Calculated properties

Formula	Symmetry	Theory	Magnetization M [μB/atom]
Hf7N8	Fm-3m	r2SCAN	0.00
Cs3Pt	P63/mcm	r2SCAN+D3	0.00